PBEsol run on Ba3ZrPb2O9 in P4/mmm (remark: without LO-TO splitting) finished: ω_max(Γ) = 672 1/cm